Simulation summary

DFT-PBEsol predicts that MgLa2TiO6 (space group P21/c) (+0.75% shear strain between [010] and [100]) has a strain energy E_s of 0.176 meV atom⁻¹ and a shear stress of 0.620 GPa.
SevenNet-0 (machine-learned potential) predicts that Mg3CdZn4O8 (space group Pm) (+1.2% biaxial strain in the (001) plane) has a strain energy E_s of 1.889 meV atom⁻¹ and a mean in-plane stress (negative in compression) of 1.959 GPa.
MACE-MPA-0 (machine-learned potential) predicts that stibiocolumbite (NbO4Sb) (under biaxial strain of -0.5% in the (001) plane) has a strain energy E_s of 0.295 meV atom⁻¹ and a mean in-plane stress (negative in compression) of -0.654 GPa.
MACE-MPA-0 (machine-learned potential) gives AlCl12K4Ta (space group R-3m) ((10-10) plane strained biaxially by +2.4%, remaining dimensions unchanged) (remark: doubtful: it relaxed to a cell whose proportions differ from the given one's by over 8%) a strain energy E_s of 1.574 meV atom⁻¹ and a mean in-plane stress (negative in compression) of 0.302 GPa.